rev-vdW-DF2 run on dissociation of adsorbed HCOOH to adsorbed HCOO and H on Ir(211) with 1.6 preadsorbed acetylacetonate ligands per nm², 1.82 nm² cell, acac: acetylacetonate (remark: this method missed its lab check on clean surfaces' barriers; the layer rearranges into a lower form than its reference; the layer has a lower arrangement that the search missed; counts from the reactant's rearranged layer; the top may be too high, as its layer is in a higher form than the reactant's; the search may have missed a lower arrangement of the layer) finished: activation barrier from the adsorbed reactant = 0.31 eV, reverse activation barrier from the separately adsorbed products = 1.57 eV
rev-vdW-DF2 run on dissociation of adsorbed SiHBr3 into adsorbed SiHBr2 and adsorbed Br on the Si-terminated (021) surface of ZrSi2 (c < a < b setting) (remark: this method missed its lab check; the saddle is mainly another motion than the bond's breaking) finished: activation barrier from the adsorbed reactant = 0.12 eV, energy of the transition state relative to the gas-phase reactant = -0.37 eV
rev-vdW-DF2 run on reaction CNH* → CN* + H* on Al-terminated D023-ZrAl3(110) (remark: this method missed its lab check) finished: activation barrier from the adsorbed reactant = 0.94 eV
RPBE//rev-vdW-DF2 run on reaction SiI3N(C(CH3)(NCH3))(CH3)* → Me-amd* + SiI3* on Ni/Si-terminated NiSi(010) (axes b < a < c), Me-amd: N,N'-dimethylacetamidinate (remark: a lower, chelated state may have been missed; the path may rise further; may include a sideways shift of the top layer, which this method favours; only an estimate, as no saddle converged; further bonds break past the saddle) finished: activation barrier from the adsorbed reactant = 1.03 eV
r²SCAN+rVV10//rev-vdW-DF2 run on the reaction NH3* → NH2* + H* on Ru(10-15) precovered with 8.9 NH per nm², 1.35 nm² cell (remark: the same calculation in rev-vdW-DF2 missed its lab check on clean surfaces' barriers) finished: activation barrier from the adsorbed reactant = 1.35 eV, reverse activation barrier from the separately adsorbed products = 1.68 eV, energy of the transition state relative to the gas-phase reactant = 0.31 eV, energy of the transition state less that on the clean surface, both relative to the gas = 0.93 eV
rev-vdW-DF2 run on ring ligand loss from adsorbed Ni(cyclo[C(CHCH3)CHCHCHCH]) to give Ni* and cyclo[C(CHCH3)CHCHCHCH]* on the Al termination of Ni2Al3(10-11) (remark: this method missed its lab check; the surface itself rearranges) finished: activation barrier from the adsorbed reactant = 1.29 eV
rev-vdW-DF2 run on the reaction SiI2OH* → SiIOH* + I* on Si-terminated Mo5Si3(110) (remark: this method missed its lab check) finished: activation barrier from the adsorbed reactant = 0.29 eV
optB88-vdW//rev-vdW-DF2 run on the reaction Co(CO)3(NO)* → Co(CO)2(NO)* + CO* on Si-terminated CoSi2(111) precovered with 8.1 Cl per nm², 1.12 nm² cell (remark: the same calculation in rev-vdW-DF2 missed its lab check on clean surfaces' barriers; the surface itself rearranges) finished: activation barrier from the adsorbed reactant = 1.52 eV, energy of the transition state relative to the gas-phase reactant = 1.09 eV
optB88-vdW//rev-vdW-DF2 run on step Mo((CH3)3CN)2(N(CH3)2)2* ⟶ Mo((CH3)3CN)2(N(CH3)2)* + N(CH3)2* over Mo(110) bearing 9.1 × 10¹⁴ CO cm⁻², surface cell area 1.75 nm² (remark: the same calculation in rev-vdW-DF2 missed its lab check on clean surfaces' barriers) finished: activation barrier from the adsorbed reactant = 0.02 eV
r²SCAN+rVV10//rev-vdW-DF2 run on C6H6* → cyclo[CCHCHCHCHCH]* + H* on the Pt(111) surface (remark: the same calculation in rev-vdW-DF2 missed its lab check) finished: activation barrier from the adsorbed reactant = 1.50 eV, energy of the transition state relative to the gas-phase reactant = -1.08 eV
r²SCAN+rVV10//rev-vdW-DF2 run on surface reaction H2O2(ads) → 2 OH(ads) on Rh(111) with 1.9 EtCp per nm² coadsorbed, surface cell area 1.57 nm² (remark: the same calculation in rev-vdW-DF2 missed its lab check on clean surfaces' barriers; the slab's lower magnetic state isn't used; the top lies below the separated reactants or products) finished: activation barrier from the adsorbed reactant = -0.03 eV, reverse activation barrier from the separately adsorbed products = 3.17 eV
rev-vdW-DF2 run on elementary reaction CHNH* → CH* + NH* on the Sc–Si termination of ScSi(010) (indices for a cell with c < a < b) (remark: this method missed its lab check) finished: activation barrier from the adsorbed reactant = 1.19 eV
rev-vdW-DF2 run on dissociation of adsorbed PF2 into PF* and F* on Al-terminated NiAl(100) (remark: this method missed its lab check; an adsorbate has partly split; further bonds break past the saddle) finished: activation barrier from the adsorbed reactant = 0.03 eV
optB88-vdW//rev-vdW-DF2 run on C2H2* dissociation to 2 CH* on the Si termination of Mo3Si(110), precovered with 11.8 N per nm², surface cell area 1.35 nm² (remark: the same calculation in rev-vdW-DF2 missed its lab check on clean surfaces' barriers; the surface itself rearranges; the layer rearranges into a higher form than its reference, and a lower one may exist; the layer has a lower arrangement that the search missed; the layer rearranges into a lower form than its reference; may include a further rebuilding of the surface) finished: activation barrier from the adsorbed reactant = 1.46 eV, reverse activation barrier from the separately adsorbed products = 1.92 eV
r²SCAN+rVV10//rev-vdW-DF2 run on reaction Mo(PF3)* → Mo* + PF3* on Si-terminated hexagonal MoSi2(10-11) (remark: the same calculation in rev-vdW-DF2 missed its lab check; only an estimate, as no saddle converged) finished: activation barrier from the adsorbed reactant = 1.33 eV
r²SCAN+rVV10//rev-vdW-DF2 run on the reaction SiCl2F* → SiClF* + Cl* on Si-terminated HfSi(210) (axes b < c < a) (remark: the same calculation in rev-vdW-DF2 missed its lab check) finished: activation barrier from the adsorbed reactant = 0.14 eV
rev-vdW-DF2 run on reaction Al(Me-amd)(C2H5)2* → Al(Me-amd)(C2H5)* + C2H5* on Al/Cu-terminated θ-CuAl2(101), Me-amd: N,N'-dimethylacetamidinate (remark: this method missed its lab check) finished: activation barrier from the adsorbed reactant = 0.30 eV, energy of the transition state relative to the gas-phase reactant = -1.17 eV
r²SCAN+rVV10//rev-vdW-DF2 run on surface reaction Mo(HCl)(NH2)Cl4(ads) → Mo(NH2)Cl4(ads) + HCl(ads) on Mo/N-terminated β-Mo2N(001) (remark: the same calculation in rev-vdW-DF2 missed its lab check; may include the slab's own magnetism) finished: activation barrier from the adsorbed reactant = 0.04 eV
r²SCAN+rVV10//rev-vdW-DF2 run on the reaction SiH3CH3* → SiH2CH3* + H* on Si-terminated C54-TiSi2(111) precovered with 1.7 C6H6 per nm², 1.82 nm² cell (remark: the same calculation in rev-vdW-DF2 missed its lab check on clean surfaces' barriers; an adsorbed state may be short-lived) finished: activation barrier from the adsorbed reactant = 0.06 eV
rev-vdW-DF2 run on dissociation of adsorbed Al(CH3)3 into adsorbed Al(CH3)2 and CH3 on Al-terminated RuAl(100) with 13.0 preadsorbed F atoms per nm², surface cell area 1.07 nm² (remark: this method missed its lab check on clean surfaces' barriers; the surface itself rearranges; the layer rearranges into a higher form than its reference, and a lower one may exist; an earlier saddle may be higher) finished: activation barrier from the adsorbed reactant = 0.22 eV, reverse activation barrier from the separately adsorbed products = 1.11 eV
optB88-vdW//rev-vdW-DF2 run on reaction Ti(N(CH3)2)2Cl2* → Ti(CH3NCH2)(N(CH3)2)Cl2* + H* on Al-terminated γ-TiAl(110) precovered with 6.6 H per nm², surface cell area 1.37 nm² (remark: the same calculation in rev-vdW-DF2 missed its lab check on clean surfaces' barriers; the layer rearranges into a lower form than its reference; the layer has a lower arrangement that the search missed; counts from the reactant's rearranged layer; the top may be too high, as its layer is in a higher form than the reactant's) finished: activation barrier from the adsorbed reactant = 1.71 eV
optB88-vdW//rev-vdW-DF2 run on reaction AlH3(N(CH3)3)* → AlH3* + N(CH3)3* on Al-terminated Al3Ti(110) precovered with 10.0 Cl per nm², surface cell area 1.4 nm² (remark: the same calculation in rev-vdW-DF2 missed its lab check on clean surfaces' barriers; the surface itself rearranges; an adsorbed state may be short-lived; it may split as it lands; the layer has a lower arrangement that the search missed; the barrier may be too high, as the path starts above the reactants' lowest state; the saddle has no imaginary mode on a rigid slab; the layer rearranges into a higher form than its reference, and a lower one may exist; may include a further rebuilding of the surface) finished: activation barrier from the adsorbed reactant = 1.98 eV
RPBE//rev-vdW-DF2 run on reaction SiH3N(CH3)2* → N(CH3)2* + SiH3* on Si-terminated MnP-type RhSi(011) (axes b < a < c) precovered with 7.6 Cl per nm², surface cell area 1.58 nm² (remark: the layer rearranges into a higher form than its reference, and a lower one may exist; the reactant is unbound in this method, so this means little) finished: activation barrier from the adsorbed reactant = 0.52 eV
RPBE//rev-vdW-DF2 run on the reaction CH3* → CH2* + H* on Al/Cu-terminated η2-CuAl(001) (axes b < c < a) finished: activation barrier from the adsorbed reactant = 1.88 eV
r²SCAN+rVV10//rev-vdW-DF2 run on elementary step CoCl2* → CoCl* + Cl* on CoAl(110) (Al/Co termination, Co precoverage 17.6 nm⁻²), surface cell area 0.91 nm² (remark: the same calculation in rev-vdW-DF2 missed its lab check on clean surfaces' barriers; the energy of spin polarization is rev-vdW-DF2's; it may split as it lands; the barrier may be too high, as the path starts above the reactants' lowest state; the slab's lower magnetic state isn't used; may be off by tenths of an eV, from the treatment of spin) finished: activation barrier from the adsorbed reactant = 0.23 eV
rev-vdW-DF2 run on SiH3CH3* → CH3* + SiH3* on the (110) face of CsCl-type RuSi, Ru/Si-terminated, with an Si precoverage of 14.4 per nm², surface cell area 0.97 nm² (remark: this method missed its lab check on clean surfaces' barriers) finished: activation barrier from the adsorbed reactant = 2.00 eV, energy of the transition state relative to the gas-phase reactant = 1.69 eV